DFT results

gas-phase oxidative addition Ru(cymene) + Si2H6 → Ru(cymene)(SiH3)2, cymene: p-cymene / ωB97X-D3(BJ) (remark: a species has a lower, rearranged form; a species is a high-lying triplet, not what would really form) / Hirshfeld charge on the Ru in the product: 0.16 e
amorphous Ga-Zn-O with Ga:Zn = 5:1, hydroxyl's O at interstitial H (charge -1; with two electrons trapped on metals) / r2SCAN (remark: such values missed their lab check; a learned potential made the glass; some sites may ionize in a larger cell; some sites aren't minima in HSE06; most sites include a lasting rearrangement of the glass) / size of the quadrupole coupling C_Q of ¹⁷O (mean over 36 sites): 6.31 MHz / size of the quadrupole coupling C_Q of ¹⁷O (lowest of 36 sites): 3.30 MHz / size of the quadrupole coupling C_Q of ¹⁷O (highest of 36 sites): 7.98 MHz / scatter (1σ) of the size of the quadrupole coupling C_Q of ¹⁷O (over 36 sites): 1.16 MHz / size of the quadrupole coupling C_Q of ¹⁷O (mean over the 20 sites where it's bonded to 2 Ga): 6.61 MHz / size of the quadrupole coupling C_Q of ¹⁷O (mean over the 6 sites where it's bonded to 2 Ga and 1 Zn): 4.83 MHz
the third transition state in the aqueous cleavage of the Si-Si bond of SiF3-SiH2F (a cluster model of silicon) by HF2⁻, 3 further explicit waters, etchant at 1 mol/L, associative path; at this point: Si-F forms and H transfer / ωB97M-V/SMD//B3LYP-D4 / Si-Si Wiberg bond order (bond to the leaving group): 0.86 / intrinsic atomic orbital charge on the central Si: 1.65 e / intrinsic atomic orbital charge on the leaving Si: 0.79 e / Si-F Wiberg bond order (forming bond): 0.15
HfO2:Sc (Pca2₁, 12.5% cation-site substitution, 3.12% of O sites vacant for charge balance), (001)-oriented film at +2% epitaxial strain, biaxial, one Hf28Sc4O62 special quasirandom structure, uniform switching in which polar layers become spacers and vice versa / r2SCAN (remark: not checked against measurements) / switching barrier: 26.7 meV per formula unit / energy of the reversed state relative to the start, with the dopants left in place: 24.3 meV per formula unit / spontaneous polarization (half the charge switched along c): 41.8 μC/cm²
a-SiO2 surface at a coverage of 4.1 OH/nm², loss peak (mostly the C-C stretch of CH3 bonded to C) in the infrared difference spectrum (after less before, reacting groups only, field normal to the surface, 20 cm-1 line width) of the step (O)2Hf(NEtMe)2* + H2O → (O)2Hf(NEtMe)(OH)* + HNEtMe (earlier: Hf(NEtMe)4 binds at O-H and loses NEtMe as HNEtMe, then the grafted group loses NEtMe as HNEtMe to another O-H), cell covering 1.5 square nanometres / r²SCAN+rVV10 (remark: not checked against measurements; one small patch, and a learned potential made the glass; the product may have lower forms) / infrared intensity lost (per cell, as that of one line of the same height): 180 km/mol
amorphous indium gallium zinc oxide with an atomic ratio of In:Ga:Zn = 3:2:1, Ga atom (bonded to 4 O; 3.57 Å from the defect) at an O vacancy holding two H (charge +2; as one H on metal and a hydroxyl; the missing O was bonded to 2 In and 2 Ga; nearest metals Ga at 1.7 Å, In at 2.3 Å, In at 2.4 Å, Ga at 2.6 Å and In at 3.5 Å) / r2SCAN (remark: such values missed their lab check; a learned potential made the glass) / quadrupole coupling C_Q of ⁷¹Ga: 17.4 MHz / field-gradient asymmetry η: 0.18
Ru(0001), with a quarter layer of O in hcp hollows (2×2), band of the Mo-O stretch of O bonded to Mo and two Ru (one mode per cell) at the reacting site after the step MoO2Cl2 → MoO2Cl* + Cl*, cell covering 1.0 square nanometres / rev-vdW-DF2 (remark: the product may have lower forms) / mean length of the stretching bonds: 1.927 Å
an O vacancy with 2 N in place of 2 O beside it near the interface of amorphous SiO2 on amorphous InGaZnO4, 1.3 Å into the amorphous InGaZnO4 from interface 1 / HSE06 (remark: one site in one model; the defect moves or rebonds away from this site) / net spin moment (charge state +5): 1 μB / largest Hirshfeld spin of one atom, on N (charge state +5): 0.58 μB
reaction Al(hfac)I* → Al(hfac)* + I* on Al/Cu-terminated θ-CuAl2(101), hfac: hexafluoroacetylacetonate / harmonic transition-state theory on RPBE//rev-vdW-DF2 / log10 of the forward rate constant in s⁻¹ (200 °C): 9.9 / log10 of the forward rate constant in s⁻¹ (300 °C): 10.4 / log10 of the forward rate constant in s⁻¹ (400 °C): 10.8 / log10 of the backward rate constant in s⁻¹ (300 °C, per site at unit coverages): 10.3
an intermediate of the gas-phase ligand exchange Rh(Me-amd)(CO)2 + AlCl3 → RhCl(CO)2 + Al(Me-amd)Cl2, singlet, with both the old and the new bonds; Me-amd: N,N'-dimethylacetamidinate / ωB97X-D3(BJ) / Al-N distance (bond that the reaction forms): 1.87 Å / Al-N Mayer bond order (bond that the reaction forms): 0.81
gas-phase reaction RhH(PF3)4 + HCl → RhCl(PF3)4 + H2 / ωB97X-D3(BJ) / reaction entropy at 298 K and 1 bar: -31.3 J/(mol K) / zero-point contribution to the reaction enthalpy: -7.6 kJ/mol
InGaZnO4 [P2/m, #10], Zn_Ga–W_In center, ordered cation arrangement, at the In site with 6 O nearest neighbours, mean distance 2.19 Å, net magnetization 1 μB in charge state +1 and 2 μB in charge state 0, metastable structure in charge state +1 / HSE06 (remark: from an extrapolated curve; such barriers missed their lab check, and real ones can be far lower) / Marcus capture barrier (electron capture at charge +1): 0.17 eV / classical capture barrier from the configuration-coordinate curves (hole capture at charge 0): 1.32 eV / Marcus capture barrier (hole capture at charge 0): 1.08 eV
GaP [F-43m, #216], fully relaxed (111)[-1-12] shear deformation / r2SCAN / distance between the Ga-P neighbours that the load stretches most (at 0% shear strain): 2.361 Å / distance between the Ga-P neighbours that the load stretches most (at 1.4% shear strain): 2.361 Å / distance between the Ga-P neighbours that the load stretches most (at 3.5% shear strain): 2.362 Å / distance between the Ga-P neighbours that the load stretches most (at 7% shear strain): 2.367 Å / distance between the Ga-P neighbours that the load stretches most (at 10.5% shear strain): 2.375 Å / distance between the Ga-P neighbours that the load stretches most (at 14% shear strain): 2.386 Å
subsurface interstitial N under the Cu(111) surface, the most weakly bound atom of an adsorbed layer of 5.9 N atoms/nm² (3 per cell), with the others left on the surface, most stable site up to 2.15 Å deep / RPBE on rescaled rev-vdW-DF2 geometries (remark: the same calculation in rev-vdW-DF2 missed its lab check on pure metals; this atom moved to a lower site on the surface, so it may no longer be the most weakly bound; metastable, as a structure with a displaced host atom lies lower; reference state: metastable, as a structure with two adatoms bonded lies lower) / energy relative to N on the surface: 0.50 eV
bare Co(0001) surface, N atom (bonded to 2 C) of intact adsorbed 1,2,4-triazole, 1.19 nm⁻² coverage / RPBE ΔSCF on r²SCAN+rVV10 geometries (remark: not checked against measurements; a charge-transfer final state, so the main line may lie higher) / core-level N 1s binding-energy shift (relative to N bonded to 2 C in gaseous triazole, after adding the adsorbate-free surface's work function): -1.07 eV
amorphous In-Ga-O with In:Ga = 1:2, In atom (bonded to 6 O; 2.70 Å from the defect) at an O vacancy holding one H (charge -1; as H on metal; the missing O was bonded to 1 In and 2 Ga; nearest metals Ga at 1.5 Å, In at 1.6 Å, Ga at 2.3 Å, Ga at 3.3 Å and In at 3.4 Å) / LAK on r²SCAN geometries (remark: such values missed their lab check, which had only other elements; a learned potential made the glass; metals trap two of the electrons, and in HSE06 such forms are almost never as stable as charge +1) / quadrupole coupling C_Q of ¹¹⁵In: -200 MHz
β-Ga2O3 [C2/m], Ca on Ga's site next to Li on Ga's site, charge 0, spin 1/2, on the Ga site with 4 O at a mean 1.84 Å and the Ga site with 6 O at a mean 2.00 Å, about C1 symmetry, nucleus: Ga with 5 O at 1.87 to 2.04 Å, 3.95 Å from the atom with the most spin / r²SCAN on HSE06 geometries (remark: the isotropic part lacks core polarization; in a test radical the isotropic part was over 25% off the all-electron value) / isotropic ⁶⁹Ga hyperfine coupling a: -6.84 MHz / axial ⁶⁹Ga hyperfine coupling b (A∥ = a + 2b): 0.41 MHz
hydroxylated monoclinic HfO2(-111), with 2.3 terminal OH and 2.3 bridging OH per nm², reaction OH* + N2H4 → NHNH2* + H2O (surface group's replacement), calculated in a cell of 1.31 square nanometers / r²SCAN+rVV10 / change in the cell's outward dipole (after the step, with any gaseous product gone, from the surface before the step): 0.47 e Å
gas-phase oxidative addition of HF to RhCl(CO)2 to form RhHClF(CO)2 / transition-state theory with Eckart tunneling on PBE0-D3(BJ)//ωB97X-D3(BJ) (remark: the same calculation in ωB97M-V missed its lab check on rates; may be far slower at low pressure) / log10 of the rate constant in cm³ molecule⁻¹ s⁻¹ (100 °C, high-pressure limit): -21.6 / log10 of the rate constant in cm³ molecule⁻¹ s⁻¹ (200 °C, high-pressure limit): -19.8 / log10 of the rate constant in cm³ molecule⁻¹ s⁻¹ (300 °C, high-pressure limit): -18.6 / log10 of the rate constant in cm³ molecule⁻¹ s⁻¹ (400 °C, high-pressure limit): -17.7
Si2N2O [Cmc21, #36], N_O–B_Si center, charge 0, spin 1, about C1 symmetry, nucleus: B with 4 N at 1.55 to 1.59 Å, part of the defect, 1.59 Å from the atom with the most spin / PBEsol on HSE06 geometries / isotropic ¹¹B hyperfine coupling a: -12.7 MHz / axial ¹¹B hyperfine coupling b (A∥ = a + 2b): 1.96 MHz / quadrupole coupling eQVzz/h of ¹¹B: 0.64 MHz / net spin on the atom (in its Voronoi cell): -0.017 electrons
rutile GeO2 [P42/mnm], Ca on Ge's site / DD-RSH-CAM / emission width at 300 K (electron capture at charge -1): 0.79 eV
amorphous Ga-Zn-O with Ga:Zn = 1:5, Zn atom (bonded to 4 O; 3.56 Å from the defect) at an O vacancy with one H 2.4 Å away (charge -1; as H on metal; the missing O was bonded to 4 Zn; the metals nearest to the vacant site are Zn at 1.6 Å, Zn at 1.6 Å, Zn at 1.8 Å, Zn at 2.3 Å and Zn at 3.2 Å) / r2SCAN (remark: such values missed their lab check; a learned potential made the glass; the structure isn't a minimum in HSE06; it may ionize in a larger cell; metals trap two of the electrons, and in HSE06 such forms are almost never as stable as charge +1) / quadrupole coupling C_Q of ⁶⁷Zn: 27.7 MHz / field-gradient asymmetry η: 0.15
the gas-phase silylation Ni(dmap)2 + SiH2Cl2 → Ni(SiHCl2)(dmap) + Hdmap, Hdmap: 1-dimethylamino-2-propanol, dmap: 1-dimethylamino-2-propoxide / PBE0-D3(BJ)//ωB97X-D3(BJ) (remark: not checked against measurements; a ground state's spin is unsure) / reaction enthalpy at 298 K: 98.1 kJ/mol
Si dangling bond (backed by three N) after S addition, near the interface of Si3N4 on the polar faces of GaN, amorphous Si3N4 on GaN(000-1) (N face), interface no. 2, 1.0 Å from the interface into the Si3N4 / HSE06 (remark: one site in one model; a metastable level; a lower structure may be missing; the passivant also bonds to other atoms; this method missed its lab check) / transition level above valence band of GaN (0/-1): 1.66 eV
amorphous In-Zn-O with In:Zn = 1:5, O atom (bonded to 2 In and 2 Zn; 2.95 Å from the defect) at interstitial H (charge -1; as a hydroxyl; nearest metals Zn at 2.5 Å, Zn at 2.5 Å, Zn at 2.6 Å, Zn at 2.7 Å and In at 2.9 Å) / HSE06 on r²SCAN geometries (remark: such values missed their lab check; a learned potential made the glass; it may ionize in a larger cell; metals trap two of the electrons, and in HSE06 such forms are almost never as stable as charge +1; includes a lasting rearrangement of the glass) / quadrupole coupling C_Q of ¹⁷O: -2.92 MHz
vacant O site near the boundary between non-crystalline La2O3 and non-crystalline HfO2, distance to interface 2 = 5.8 Å, in a-La2O3, La coordination number 4 / HISS (remark: one site in one model; includes a wider rearrangement of the stack; not converged with the cell's size; a lower structure may be missing; the same calculation in HSE06 missed its lab check) / effective correlation energy U (charge +1): 0.42 eV
bare Ta(110), ordered monolayer of the phosphonic acid C11H25O4P (R-PO(OH)2 → RPO3H* + ½ H2, R = 11-hydroxyundecyl), 4.35 molecules per nm², 1 per cell / BEEF-vdW on rev-vdW-DF2 geometries (remark: not checked against measurements) / reaction energy per molecule (from the uncoated surface and the gas, negative if favourable): -3.53 eV / work function of the uncoated surface: 5.01 eV
single S adatom supported on a WSe2 monolayer sheet / PBEsol (remark: not checked against measurements) / adsorption energy from the free atom (negative if bound): -1.939 eV
the reaction CH3N(C)CH2CHCH2* → CH3N(C)CH2CCH2* + H* on Ni(111) / rev-vdW-DF2 (remark: not checked against measurements) / reaction energy (each species adsorbed separately): 0.10 eV
(2×1) Si0.5Ge0.5(100) with one fluorine atom chemisorbed on each atom of the surface dimers, etch step (*Ge)(*Si)GeF2 + F2(g) → (*Si)GeF3 + *GeF (F2 breaking the Ge-Ge back bond; once the site has reacted with 1 F2), reactive Ge, pre-reaction bond lengths F 1.72, F 1.78, Si 2.40, Ge 2.43 Å, 2.43 Å bond broken, 1.22 nm² supercell / rev-vdW-DF2//r²SCAN+rVV10 (remark: not checked against measurements; one random arrangement of the alloy) / reaction energy (from the separated reactants to the product): -5.61 eV / reaction energy (from the separated reactants to the product, at the best site found): -5.77 eV
InSb (F-43m) with Bi on 1.56% of the Sb sites (2.3×10²⁰ cm⁻³), periodic array of neutral dopants, at the undoped r2SCAN+rVV10 lattice, no spin-orbit coupling / LAK on r²SCAN geometries (remark: not checked against measurements) / band velocity relative to the undoped band's (corrected for the array's band folding, conduction band, at the level that one electron per dopant would reach): 1 / spectral weight kept by the unfolded band (conduction band, at the level that one electron per dopant would reach): 100 % / share of the band on Bi (conduction band, at the level that one electron per dopant would reach): 0.9 % / share of the band on the replaced atom before doping (conduction band, at the level that one electron per dopant would reach): 0.8 %
gas-phase reaction SiCl(CH3)2(OH) + H2O → SiCl(CH3)(OH)2 + CH4 / PW6B95-D3(BJ)//ωB97X-D3(BJ) (remark: the same calculation in ωB97M-V missed its lab check on activation energies) / activation enthalpy at 298 K (from separated reactants, singlet path): 157.6 kJ/mol